[HSE06] M'-LuTaO4 (P2/c, no. 13): calculated smallest direct band-gap energy E_g,dir = 6.07 eV